cubic yttrium oxide (space group Ia$\bar{3}$), Hf$_{\mathrm{Y}}$-N$_{\mathrm{O}}$ associate, charge -1, spin 1/2, on the Y site with 6 O at a mean 2.28 Å, about C1 symmetry, nucleus: Y with 6 O at 2.24 to 2.36 Å, 3.8 Å from the atom with the most spin | HSE06 (remark: hardly checked against measurements for such a metal; the orbital term is left out, and may be large; the isotropic part lacks core polarization) | ⁸⁹Y hyperfine A-tensor eigenvalue of smallest magnitude: -24.4 MHz | yttrium-89 principal hyperfine coupling of intermediate magnitude: -25.6 MHz | yttrium-89 principal hyperfine coupling of greatest magnitude: -34.5 MHz